Q: What does PBE give for Li4SnSb3 (P4/mmm)?
A: The calculated band gap is 0.00 eV.

Task: estimate the r2SCAN+rVV10 with independent particles and r2SCAN+rVV10's gap, where absorption reaches 1 per μm result for Rb3Ag3As2 (R-3m).
Answer: photon energy at which absorption reaches 1 per μm 1.56 eV

Q: What does r2SCAN give for Hf2Ni2Bi5 (R3m)?
A: The density is 10.33 g/cm³, the cohesive energy is 3.93 eV/atom and the states at Fermi level is 0.25 per eV per atom.

Task: estimate the PBE result for HfMoSi (F-43m).
Answer: energy of formation 0.37 eV/atom

Task: estimate the r2SCAN+rVV10 result for TiF2 (Fm-3m).
Answer: largest atomic moment 1.45 μB, magnetisation 0.00 T and lead of parallel spins over the best other order -3.9 meV per magnetic atom

Task: estimate the r2SCAN result for KYNi3As3O (P4/nmm).
Answer: volume 18.0 Å³/atom

Task: estimate the r2SCAN result for HfTiTcB2 (Pmc21).
Answer: net moment 0.00 μB/atom

Q: What does r2SCAN give for Li2CaTiO4 (Pnma)?
A: The density is 2.95 g/cm³, the energy above competing phases is 32 meV/atom and the cohesive energy is 5.59 eV/atom.